DFT results

r²SCAN run on Ca7PbTi16O40 (Fmm2) finished: ε∞ (r2SCAN) = 4.08
r²SCAN run on KAlTe2 (I4/mcm) finished: ε∞ (r2SCAN) = 5.71
r²SCAN run on ZnGeTeO6 (P42nm) finished: ε∞ (r2SCAN) = 4.31
r²SCAN run on K4Hf5O12 (P-3m1) finished: ε∞ (r2SCAN) = 3.67
r²SCAN run on chalcopyrite GaSb0.5As0.5 finished: ε∞ (r2SCAN) = 13.79
r²SCAN run on calcium yttrium aluminate (CaYAlO4) (Cmcm) finished: ε∞ (r2SCAN) = 3.84
r²SCAN run on SrSbO2Cl (Cmcm) finished: ε∞ (r2SCAN) = 3.88
r²SCAN run on TlSrAsO4 (P212121) finished: ε∞ (r2SCAN) = 3.78
r²SCAN run on Ca2ZrO4 (Pbam) finished: ε∞ (r2SCAN) = 3.83
r²SCAN run on RbMgBO3 (P213) finished: ε∞ (r2SCAN) = 2.47
r²SCAN run on CuCd2GaTe4 (I-42m) finished: ε∞ (r2SCAN) = 9.54
r²SCAN run on spinel cadmium thioindate finished: ε∞ (r2SCAN) = 6.36 [observed: electronic permittivity = 6.5]
r²SCAN run on titanium orthosilicate (TiSiO4) (F-43m) finished: ε∞ (r2SCAN) = 2.46
r²SCAN run on ZnTe (F-43m) finished: ε∞ (r2SCAN) = 7.83 [observed: electronic permittivity = 7.28 (300 K)]
r²SCAN run on stannite Cu2CdSiTe4 (I-42m) finished: ε∞ (r2SCAN) = 10.76
r²SCAN run on Cd3BeTe4 (P-43m) finished: ε∞ (r2SCAN) = 7.42
r²SCAN run on NdBrF2 (P21/m) finished: ε∞ (r2SCAN) = 3.28
r²SCAN run on Lu3AlO6 (R-3) finished: ε∞ (r2SCAN) = 3.73
r²SCAN run on Mg3ZnTe4 (P-43m) finished: ε∞ (r2SCAN) = 5.57
r²SCAN run on half-Heusler ZrIrAs finished: ε∞ (r2SCAN) = 16.66
r²SCAN run on ordered Ag2Sn0.125Si0.875S3 (P1) finished: ε∞ (r2SCAN) = 5.86
r²SCAN run on KNdW2O8 (C2/m) finished: ε∞ (r2SCAN) = 3.86
r²SCAN run on calciotantite (CaTa4O11) finished: ε∞ (r2SCAN) = 4.74
r²SCAN run on indium(II) sulfide (InS) (Pnnm) finished: ε∞ (r2SCAN) = 7.84